DFT results

monoclinic Ba2Cs2STe2 in C2/m by DFT (r2SCAN) → volume 46.0 Å3/atom
rhombohedral LaSrAsSe in R3m by PET-MAD-S 1.6+D3(BJ) (machine-learned potential) → volume 29.9 Å3/atom
trigonal PtCo6Ge4 in P3m1 by DFT (PBEsol) → volume 12.7 Å3/atom
orthorhombic Sc2GaN3 in Amm2 by DFT (r2SCAN) → volume 12.7 Å3/atom